Simulation summary

alpha-Al2O3 in R-3c, S on O's site, charge 0, atom: Al with 5 O at 1.80 to 2.07 Å and 1 S at 2.10 Å, 2.1 Å from the defect
functional: HSE06 ΔSCF on r²SCAN geometries
remark: such values missed their lab check, which had only other elements
core-level Al 2p binding-energy shift (relative to the perfect crystal): -0.50 eV

AlN, Vac_{N}–Ge_{Al} complex, charge +2, atom: Al with 3 N at 1.83 to 1.85 Å, 2.1 Å from the defect
functional: r²SCAN ΔSCF
remark: such values missed their lab check, which had only other elements
core-level Al 2p binding-energy shift (relative to the perfect crystal): 1.39 eV
initial-state part of the Al 2p shift (relative to the perfect crystal): 1.66 eV
final-state (screening) part of the Al 2p shift (relative to the perfect crystal): -0.27 eV